Relaxed structures from a DFT study of Se on P's site at the P core of the 30° Shockley partial in InP (F-43m)

They can include metastable forms and reference structures, such as a clean host or a free molecule. Learned potentials proposed many of the starting structures, and made any amorphous part.

The defect in the dipole's cell (In288P287Se, net moment 1 μB), relaxed in r2SCAN:
576
Lattice="22.3452 -20.4671 0.9988 21.172 20.4671 -0.9253 0 0 16.707" pbc="T T T"
P 13.009 9.782 -0.411
In 15.436 10.625 -0.281
In 29.916 10.673 -0.329
P 15.47 13.19 -0.256
P 17.893 6.382 -0.233
P 25.147 6.381 -0.192
In 20.31 7.226 -0.192
In 27.549 7.236 -0.248
P 20.29 9.783 -0.208
P 27.522 9.79 -0.248
In 22.703 10.636 -0.199
P 22.715 13.193 -0.158
In 17.895 14.038 -0.175
In 25.124 14.055 -0.189
In 25.215 3.826 -0.132
P 17.967 16.597 -0.083
P 25.169 16.611 -0.101
In 20.394 17.466 -0.057
In 15.782 0.414 0.041
In 22.946 0.417 0.019
In 27.997 -2.984 0.238
In 13.504 -2.997 0.296
P 32.975 -3.75 0.375
In 11.162 -6.441 0.53
In 32.95 -6.337 0.483
P 11.139 -3.911 0.539
P 8.745 -7.254 0.638
In 6.4 -2.974 0.743
In 35.416 -2.949 0.84
P 6.549 -0.415 0.873
In 4.173 0.442 1.004
P 42.945 -0.441 1.093
In 40.556 0.426 1.154
P 4.415 2.996 1.246
P 35.627 -0.407 1.263
In 6.857 3.841 1.287
P 6.921 6.399 1.41
In 35.943 3.903 1.514
P 35.974 6.446 1.557
In 9.364 7.194 1.597
P 11.837 2.888 1.684
P 33.535 3.138 1.707
In 31.145 7.297 1.707
P 31.134 9.838 1.737
In 11.796 10.66 1.658
In 14.266 3.78 1.828
P 14.23 6.35 1.753
P 28.763 6.393 1.833
In 16.653 7.208 1.843
P 16.65 9.773 1.817
In 26.313 10.634 1.848
P 19.186 2.974 1.944
In 28.816 3.838 1.896
P 21.526 6.377 1.902
In 23.935 7.227 1.896
P 23.906 9.782 1.887
In 19.07 10.625 1.878
P 19.094 13.186 1.916
P 26.308 13.187 1.891
In 21.51 14.044 1.936
P 31.29 -0.454 2.025
P 26.426 2.971 1.961
In 21.594 3.822 1.966
P 21.571 16.603 2.028
In 23.985 17.476 2.004
P 24.181 -0.442 2.107
In 12.124 0.358 2.059
In 19.356 0.424 2.114
In 26.575 0.418 2.078
In 21.94 -16.619 2.245
P 16.968 -0.433 2.153
P 19.529 -17.483 2.292
P 22.007 -14.061 2.332
In 24.425 -13.21 2.336
In 21.997 -6.391 2.335
P 21.932 -3.837 2.256
In 17.096 -2.984 2.286
In 24.342 -2.993 2.267
In 33.532 0.669 2.265
In 17.208 -13.185 2.395
P 24.447 -10.65 2.368
P 17.206 -10.635 2.424
In 19.615 -9.79 2.373
In 26.869 -9.808 2.411
P 19.587 -7.236 2.353
P 26.859 -7.247 2.381
In 14.757 -6.398 2.443
P 14.705 -3.848 2.385
P 29.237 -3.839 2.358
In 31.658 -2.972 2.406
In 29.281 -6.402 2.457
P 31.729 -10.692 2.553
In 12.379 -9.811 2.56
P 12.364 -7.268 2.606
P 34.166 -7.227 2.598
In 7.538 -6.43 2.741
In 9.954 -3.142 2.663
In 36.6 -6.412 2.821
P 7.537 -3.88 2.818
P 36.66 -3.847 2.91
In 39.11 -3.017 3.011
In 7.664 0.457 2.997
P 2.977 -0.43 3.086
In 0.587 0.434 3.142
P 39.366 -0.465 3.229
In 36.992 0.389 3.326
Se 10.018 -0.592 3.374
P 8.077 2.965 3.389
P 37.106 2.964 3.564
In 10.56 3.692 3.728
P 10.573 6.289 3.71
In 34.778 7.277 3.663
In 32.362 4.001 3.811
P 32.347 6.522 3.8
In 12.99 7.191 3.822
P 13.004 9.771 3.765
In 29.926 10.652 3.843
P 15.53 2.952 3.95
P 17.886 6.371 3.943
In 27.553 7.239 3.925
P 27.524 9.79 3.927
In 15.428 10.623 3.895
P 15.456 13.191 3.922
P 30.029 2.976 3.973
In 17.946 3.813 4.014
In 25.215 3.824 4.042
P 25.152 6.379 3.982
In 20.303 7.219 3.983
P 20.284 9.777 3.968
In 22.698 10.63 3.978
P 22.709 13.188 4.018
In 17.883 14.034 4.006
In 25.119 14.048 3.991
In 30.108 0.405 4.131
P 22.818 2.97 4.062
P 17.944 16.594 4.107
P 25.164 16.606 4.077
In 20.368 17.463 4.124
P 27.734 -0.455 4.204
P 20.593 -0.437 4.196
In 15.721 0.403 4.223
In 22.983 0.419 4.188
P 23.126 -17.475 4.333
In 25.549 -16.614 4.335
In 20.721 -2.988 4.338
P 13.325 -0.447 4.282
In 18.33 -16.622 4.39
P 25.627 -14.055 4.428
In 20.802 -13.206 4.426
P 23.211 -7.243 4.431
In 18.382 -6.393 4.445
P 18.323 -3.842 4.368
P 25.567 -3.847 4.375
In 27.984 -3 4.42
P 18.392 -14.062 4.47
In 28.054 -13.211 4.492
P 20.816 -10.648 4.459
P 28.089 -10.647 4.512
In 16.005 -9.796 4.524
In 23.23 -9.8 4.453
P 15.982 -7.249 4.513
In 25.629 -6.404 4.458
P 32.987 -3.746 4.55
In 13.505 -2.989 4.475
P 13.604 -10.653 4.62
In 30.519 -9.807 4.621
P 30.532 -7.23 4.565
In 11.16 -6.447 4.719
In 32.952 -6.336 4.658
P 8.746 -7.269 4.812
P 11.137 -3.902 4.773
In 6.4 -2.994 4.941
In 35.45 -2.991 5.005
P 6.545 -0.434 5.111
In 4.162 0.442 5.199
In 33.565 0.661 5.2
P 42.881 -0.442 5.282
P 35.808 -0.471 5.438
In 40.496 0.428 5.36
P 4.408 2.994 5.425
In 6.853 3.829 5.478
P 6.919 6.39 5.587
In 35.962 3.903 5.666
P 35.979 6.445 5.739
In 9.361 7.192 5.769
In 11.794 10.658 5.832
P 11.832 2.863 5.887
P 33.566 3.112 5.861
P 14.225 6.342 5.931
In 31.139 7.296 5.912
P 31.134 9.833 5.924
In 14.264 3.77 6.007
In 28.808 3.839 6.043
P 28.757 6.393 6.009
In 16.65 7.204 6.018
P 16.646 9.768 5.991
In 26.311 10.624 6.023
P 19.194 2.974 6.116
P 26.42 2.969 6.137
In 21.601 3.822 6.141
P 21.527 6.376 6.076
In 23.936 7.223 6.069
P 23.904 9.777 6.062
In 19.067 10.618 6.053
P 19.09 13.178 6.09
P 26.303 13.175 6.067
In 21.505 14.038 6.111
P 31.457 -0.395 6.2
P 21.558 16.596 6.199
In 23.967 17.471 6.176
P 17.01 -0.444 6.281
P 24.164 -0.445 6.302
In 19.389 0.425 6.267
In 26.55 0.417 6.284
In 21.923 -16.614 6.426
P 21.932 -3.839 6.441
In 24.341 -2.996 6.449
In 12.099 0.348 6.426
P 19.51 -17.481 6.472
P 21.999 -14.056 6.51
In 24.416 -13.2 6.515
P 24.446 -10.641 6.545
P 19.588 -7.238 6.538
In 21.997 -6.393 6.516
P 14.737 -3.871 6.533
P 29.258 -3.82 6.532
In 17.12 -2.994 6.453
In 17.212 -13.186 6.572
P 17.207 -10.636 6.609
In 19.615 -9.791 6.554
In 26.869 -9.799 6.592
P 26.866 -7.236 6.559
In 14.776 -6.419 6.609
In 29.29 -6.387 6.633
In 31.68 -2.93 6.577
P 31.727 -10.695 6.726
In 12.391 -9.858 6.725
P 12.395 -7.326 6.748
P 34.162 -7.229 6.775
In 7.535 -6.451 6.914
In 9.942 -3.121 6.913
In 36.596 -6.411 7.008
P 7.533 -3.907 7.007
P 36.645 -3.846 7.114
In 39.087 -2.999 7.199
P 2.93 -0.435 7.248
In 7.663 0.436 7.245
In 0.557 0.44 7.302
P 39.289 -0.441 7.442
In 36.905 0.466 7.573
P 8.081 2.959 7.575
P 9.928 -0.64 7.701
P 37.094 3.014 7.756
In 34.77 7.271 7.849
In 10.562 3.721 7.91
P 10.572 6.308 7.886
P 13.005 9.778 7.94
In 32.359 3.902 7.964
P 32.358 6.451 7.972
In 12.993 7.201 7.996
In 29.913 10.647 8.022
P 15.556 2.966 8.122
P 29.999 3.001 8.143
P 17.895 6.382 8.118
In 27.547 7.226 8.105
P 20.286 9.78 8.145
P 27.517 9.779 8.104
In 15.432 10.621 8.071
P 15.464 13.187 8.097
In 30.187 0.461 8.246
P 22.816 2.968 8.242
In 17.966 3.828 8.186
In 25.216 3.823 8.222
P 25.145 6.376 8.161
In 20.311 7.224 8.159
In 22.699 10.628 8.154
P 22.702 13.184 8.194
In 17.889 14.034 8.18
In 25.11 14.037 8.164
P 25.133 16.591 8.248
P 17.955 16.594 8.273
In 20.379 17.464 8.303
P 13.515 -0.493 8.401
P 20.563 -0.434 8.388
P 27.799 -0.436 8.362
In 15.853 0.429 8.362
In 22.957 0.416 8.378
P 23.119 -17.472 8.506
In 25.543 -16.605 8.51
In 20.715 -2.986 8.521
In 18.331 -16.613 8.577
P 25.623 -14.049 8.603
In 20.802 -13.202 8.608
P 20.819 -10.644 8.639
In 23.233 -9.796 8.633
P 23.217 -7.238 8.61
In 18.376 -6.392 8.629
In 25.634 -6.395 8.635
P 18.315 -3.839 8.557
P 25.579 -3.837 8.553
In 13.557 -3.04 8.632
In 27.996 -2.985 8.592
P 18.392 -14.055 8.653
In 28.054 -13.217 8.67
P 28.089 -10.651 8.689
In 15.995 -9.799 8.707
P 15.973 -7.248 8.703
P 30.529 -7.232 8.74
P 32.974 -3.749 8.728
P 13.59 -10.651 8.82
In 30.517 -9.809 8.795
In 32.949 -6.337 8.835
In 11.186 -6.569 8.857
P 11.236 -4.057 8.856
P 8.744 -7.283 8.985
In 6.356 -3.006 9.104
In 35.416 -2.949 9.194
P 6.385 -0.445 9.248
In 4.054 0.469 9.368
P 42.916 -0.443 9.47
In 40.534 0.427 9.518
P 35.631 -0.407 9.619
P 4.403 3.006 9.6
In 6.864 3.825 9.66
P 6.92 6.387 9.768
In 35.944 3.903 9.875
P 35.975 6.445 9.927
In 9.36 7.201 9.949
P 9.974 -0.64 9.953
P 11.894 2.921 10.038
In 11.796 10.661 10.009
P 33.535 3.138 10.064
P 14.246 6.379 10.104
In 31.145 7.295 10.063
P 31.135 9.835 10.095
In 14.305 3.819 10.178
P 28.763 6.393 10.189
In 16.669 7.224 10.196
In 23.937 7.227 10.25
P 16.656 9.785 10.17
P 23.909 9.782 10.239
In 19.076 10.63 10.232
In 26.316 10.634 10.2
P 26.314 13.187 10.237
P 19.191 2.976 10.296
P 26.426 2.971 10.316
In 21.599 3.823 10.319
In 28.816 3.837 10.251
P 21.529 6.378 10.255
P 19.095 13.19 10.27
In 21.512 14.044 10.292
P 31.292 -0.453 10.381
In 12.258 0.402 10.406
In 26.575 0.419 10.436
P 21.566 16.602 10.383
In 23.979 17.472 10.361
P 16.97 -0.431 10.505
P 24.182 -0.441 10.47
In 19.361 0.426 10.471
P 19.518 -17.482 10.649
In 21.927 -16.614 10.606
P 21.934 -3.836 10.619
In 17.111 -2.983 10.643
In 24.344 -2.992 10.625
In 33.535 0.669 10.62
P 22.001 -14.057 10.689
In 24.418 -13.204 10.697
P 24.444 -10.645 10.724
In 19.615 -9.79 10.732
P 19.589 -7.237 10.716
P 26.858 -7.243 10.736
In 21.999 -6.391 10.693
P 14.724 -3.856 10.744
P 29.237 -3.838 10.712
In 17.208 -13.185 10.754
P 17.206 -10.636 10.788
In 26.866 -9.804 10.768
In 14.761 -6.407 10.797
In 29.281 -6.401 10.81
In 9.979 -3.098 10.833
In 31.659 -2.972 10.761
P 31.727 -10.688 10.903
In 12.382 -9.819 10.929
P 12.369 -7.278 10.976
P 34.165 -7.226 10.95
In 7.543 -6.426 11.083
P 7.569 -3.879 11.141
In 36.6 -6.411 11.175
In 7.826 0.418 11.17
P 36.659 -3.847 11.265
In 39.108 -3.017 11.371
P 2.95 -0.436 11.465
In 0.569 0.437 11.515
P 39.363 -0.466 11.598
In 36.99 0.388 11.688
P 8.144 2.927 11.725
P 37.106 2.962 11.923
In 34.775 7.293 12.029
In 10.606 3.736 12.072
P 10.585 6.32 12.057
P 13.01 9.786 12.118
In 32.362 4.006 12.167
P 32.347 6.527 12.158
In 13.004 7.209 12.175
In 15.435 10.633 12.25
In 29.928 10.671 12.195
P 15.54 2.976 12.303
P 30.029 2.979 12.329
P 17.895 6.379 12.297
P 25.153 6.383 12.337
In 20.311 7.226 12.338
In 27.554 7.247 12.28
P 20.293 9.784 12.321
P 27.528 9.8 12.281
In 22.706 10.638 12.331
P 15.461 13.199 12.276
In 25.134 14.058 12.34
P 22.816 2.972 12.418
In 17.959 3.821 12.369
In 25.214 3.827 12.397
P 22.723 13.196 12.369
In 17.889 14.038 12.362
P 25.196 16.616 12.417
In 22.973 0.421 12.548
In 30.109 0.407 12.486
P 17.952 16.598 12.464
In 20.377 17.464 12.484
P 27.736 -0.454 12.56
P 13.292 -0.442 12.594
P 20.579 -0.434 12.561
In 15.7 0.429 12.553
P 23.124 -17.472 12.686
In 25.55 -16.611 12.694
P 18.316 -3.835 12.735
P 25.569 -3.845 12.732
In 20.716 -2.985 12.699
In 18.328 -16.621 12.75
P 18.392 -14.062 12.829
P 25.627 -14.053 12.784
In 20.802 -13.205 12.786
In 28.055 -13.211 12.848
P 20.817 -10.647 12.817
In 23.231 -9.799 12.811
P 23.213 -7.242 12.789
In 18.377 -6.388 12.804
In 25.63 -6.401 12.814
In 13.478 -2.992 12.803
In 27.986 -2.999 12.776
P 28.09 -10.647 12.864
In 16.002 -9.788 12.885
P 15.974 -7.239 12.88
P 30.532 -7.229 12.918
P 32.987 -3.747 12.904
P 13.598 -10.634 13
In 30.52 -9.806 12.974
In 11.127 -6.352 13.033
In 32.953 -6.336 13.012
P 11.072 -3.782 13.032
P 8.742 -7.249 13.162
In 6.439 -2.981 13.269
P 6.705 -0.425 13.348
In 35.448 -2.992 13.36
In 4.285 0.431 13.491
In 33.564 0.663 13.559
P 42.891 -0.444 13.66
In 40.505 0.428 13.726
P 35.804 -0.472 13.797
P 4.442 2.987 13.761
In 6.889 3.811 13.81
P 6.933 6.38 13.927
In 35.962 3.906 14.023
P 35.98 6.448 14.095
In 9.368 7.199 14.124
P 11.866 2.923 14.22
P 33.566 3.115 14.215
In 11.798 10.663 14.188
P 14.242 6.37 14.285
In 31.141 7.315 14.266
P 16.657 9.783 14.345
P 31.131 9.855 14.279
In 14.283 3.803 14.365
In 28.808 3.847 14.397
P 21.529 6.379 14.432
P 28.76 6.402 14.363
In 16.664 7.22 14.373
In 23.938 7.229 14.425
P 23.911 9.785 14.417
In 19.078 10.629 14.407
In 26.318 10.64 14.378
P 19.105 13.188 14.444
P 26.318 13.193 14.421
P 19.188 2.976 14.476
P 26.421 2.973 14.491
In 21.597 3.823 14.497
In 21.521 14.048 14.464
In 24.008 17.48 14.523
P 16.948 -0.429 14.639
P 31.456 -0.395 14.554
In 19.345 0.424 14.622
In 26.548 0.421 14.638
P 21.59 16.606 14.551
P 24.162 -0.443 14.656
In 12.023 0.384 14.66
P 19.516 -17.481 14.827
In 21.929 -16.616 14.784
P 21.93 -3.837 14.798
In 17.082 -2.981 14.806
In 24.339 -2.994 14.805
P 22.003 -14.059 14.866
In 17.213 -13.182 14.928
In 24.42 -13.202 14.873
P 24.449 -10.643 14.9
In 19.615 -9.788 14.909
In 26.871 -9.799 14.945
P 19.586 -7.235 14.894
P 26.868 -7.236 14.912
In 21.996 -6.391 14.871
P 14.688 -3.84 14.894
P 29.259 -3.821 14.887
In 31.681 -2.93 14.931
P 17.207 -10.632 14.965
In 14.75 -6.389 14.963
In 29.292 -6.388 14.987
P 31.73 -10.689 15.08
In 12.369 -9.776 15.081
P 12.343 -7.226 15.099
P 34.165 -7.226 15.129
In 9.937 -2.928 15.208
In 7.547 -6.409 15.271
P 7.567 -3.868 15.349
In 36.598 -6.409 15.363
P 36.648 -3.844 15.468
In 7.859 0.426 15.514
In 39.091 -2.999 15.554
P 3.038 -0.426 15.571
In 0.638 0.432 15.647
P 39.29 -0.442 15.8
P 10.096 -0.54 15.937
In 36.906 0.466 15.928
P 8.088 2.973 15.921
P 37.098 3.013 16.107
In 10.555 3.725 16.243
P 10.579 6.315 16.239
In 34.764 7.291 16.193
In 32.358 3.909 16.317
P 32.357 6.458 16.322
In 12.996 7.205 16.352
P 15.543 2.962 16.482
P 30 3.005 16.495
In 17.952 3.825 16.546
In 30.186 0.463 16.598
P 22.815 2.97 16.596
P 13.42 -0.461 16.742
P 20.548 -0.433 16.732
P 27.8 -0.435 16.713
P 23.143 -17.477 16.854
In 18.336 -16.614 16.93
In 25.57 -16.622 16.854
P 18.296 -3.832 16.901
P 25.58 -3.838 16.905
In 20.7 -2.984 16.87
P 18.396 -14.057 17.005
P 25.635 -14.061 16.952
In 20.805 -13.203 16.961
In 28.064 -13.221 17.01
P 28.092 -10.654 17.038
P 20.822 -10.646 16.991
In 23.235 -9.797 16.986
P 15.959 -7.235 17.048
P 23.219 -7.239 16.962
In 18.365 -6.386 16.977
In 25.636 -6.396 16.988
In 15.99 -9.786 17.057
P 30.531 -7.233 17.095
P 13.581 -10.626 17.154
In 30.52 -9.811 17.151
